Within mBJ, Au3YO6 (No. 2) (on the lattice of ScAu3O6) is found to have a computed lowest direct band-gap energy E_dir of 2.129 eV.
Within HSE06 hybrid DFT, Mg2Y6N (Fm-3m) is found to have an electronic DOS in a window of about ±0.2 eV centered on the Fermi energy of 0.542 states/eV per atom, an isotropic shear modulus μ (Hill approximation) of 39.62 GPa, an E_Hill of 95.13 GPa, a second-order elastic constant C11 of 89.89 GPa, a second-order elastic constant C12 of 34.45 GPa and a second-order elastic constant C44 of 50.34 GPa.
Ti10TaNb (C2/m) (+3.6% biaxial strain in the (001) plane) was studied in HSE06 hybrid DFT, where its computed VBM–CBM gap equals 0.00 eV.
Within HSE06 hybrid DFT, CoRh2Nb (No. 40) is found to have a ΔEf of -0.31 eV/atom.
Within DFT (PBEsol), EuSe2 (Immm) is found to have a ΔEf of -1.37 eV/atom.
Within DFT (PBEsol), VPt3 (Pmmn) (on the lattice of NbPt3) is found to have an electronic DOS in a window of about ±0.2 eV centered on the Fermi energy of 0.967 states/eV per atom.
Within OFR2, Cu4AgDy (No. 216) (+2% biaxial strain in the (111) plane) (remark: doubtful) is found to have an electronic DOS in a window of about ±0.2 eV centered on the Fermi energy of 1.399 states/eV per atom.
Ru2CaS5O (No. 8) was studied in PBEsol+DMFT, where its maximum long-time d-shell magnetic moment in the paramagnetic phase equals 0.197 Bohr magnetons, its max. instantaneous d moment equals 1.443 Bohr magnetons and its ratio of the quasiparticle effective mass to the band mass equals 1.244.
ReMnNd2Si2 (No. 115) (on the lattice of Nd2MnReGe2) was studied in DFT (PBEsol), where its magnetic moment equals 1.59 μ_B/atom.
MoW2S5Te (No. 156) was studied in r2SCAN+D3(BJ), where its orientationally averaged effective hole mass (harmonic average) equals 0.999 m0.
Within rev-vdW-DF2, TaPt4S6Se4 (P3m1) is found to have an electronic DOS in a window of about ±0.4 eV centered on the Fermi energy of 0.261 states/eV per atom.
Pt4WTi5 (No. 123) was studied in MACE-MPA-0 (machine-learned potential), where its ΔEf equals -0.72 eV/atom.
Within DFT-LDA, AgCo (No. 166) (-0.8% biaxial strain in the (0001) plane) is found to have a magnetic moment of 0.78 μ_B/atom.
Xe (No. 194) was studied in HSE06+D3, where its structural energy difference ΔE relative to the fcc phase equals 0.06 meV atom⁻¹.
Within PBEsol+DMFT, Al3CoTa2 (No. 166) is found to have a maximum long-time d-shell magnetic moment in the paramagnetic phase of 0.252 Bohr magnetons, a max. instantaneous d moment of 1.402 Bohr magnetons and a ratio of the quasiparticle effective mass to the band mass of 1.194.
Within r2SCAN meta-GGA, Nb2NiBa3O9 (No. 164) (-0.75% uniaxial strain along [11-20]) is found to have a mean transverse normal strain of 0.193 %.
Ni3CoZr2Ge3 (No. 38) (-1% biaxial strain in the (001) plane) was studied in PET-OMat-S (machine-learned potential), where its volume equals 14.3 Å³ per atom.
WCd2MgN4 (No. 121) was studied in MS-B86bl, where its CBM effective mass equals 0.50 m0.
ordered SnS1.5Se0.5 (No. 156) (+3% biaxial strain in the (0001) plane, other dimensions held) was studied in r2SCAN+D3(BJ), where its CBM effective mass equals 0.42 m0.
Within DFT (PBEsol), InNb3N (No. 63) is found to have a bulk modulus of 179 GPa.
SnAg2SbTe4 (No. 10) was studied in AM05, where its electronic DOS in a window of about ±0.2 eV centered on the Fermi energy equals 0.272 states/eV per atom.
Within optB88-vdW, Al2Se3S2 (No. 8) (+2% uniaxial strain along [010]) is found to have an orientationally averaged effective hole mass (harmonic average) of 2.846 m0.
Within r2SCAN meta-GGA, Zn3Sr3SeTeS4 (No. 5) is found to have a volume of 24.6 Å³ per atom.
Within optPBE-vdW, BiZrSr2O6 (No. 14) is found to have an electronic DOS in a window of about ±0.4 eV centered on the Fermi energy of 0.210 states/eV per atom.
LiScPb2O6 (P-31m) was studied in r2SCAN meta-GGA, where its ΔEf equals -1.80 eV/atom.
Within GW (G0W0@r2SCAN), ordered InGeTe0.75S0.25 (No. 6) is found to have a computed lowest direct band-gap energy E_dir of 0.595 eV.
Within r2SCAN meta-GGA, PtPd2Yb (No. 123) (remark: doubtful) is found to have a ΔEf of -0.76 eV/atom.
Within r2SCAN+rVV10, Nb2PdTe6 (No. 12) (-1.5% uniaxial strain along [010]) is found to have an electronic DOS in a window of about ±0.2 eV centered on the Fermi energy of 0.247 states/eV per atom, a strain energy per atom of 1.528 meV atom⁻¹ and an applied uniaxial stress (σ > 0 for tension) of -1.258 GPa.
Within r2SCAN meta-GGA, MoSiC2 (No. 115) (at 7.5 GPa) is found to have a minimum optical phonon frequency ω_min at the Γ point (imaginary modes negative) of 206.5 cm^-1.
MgSn2Se3 (C2/m) (C2/m order) was studied in mTASK, where its computed VBM–CBM gap equals 1.15 eV.
Within DFT (PBEsol), Au2La3 (No. 127) is found to have a ΔEf of -0.62 eV/atom.
Ni2Pt2PdMn (No. 10) (on the lattice of MnFePt2Ni2) was studied in DFT (PBEsol), where its magnetic moment equals 0.00 μ_B/atom.